HSEsol gives NbS4 in I4/mcm a formation enthalpy of -0.55 eV per atom.
DFT-r2SCAN gives SrNiRhSi2 in I-4m2 a formation enthalpy of -0.72 eV per atom.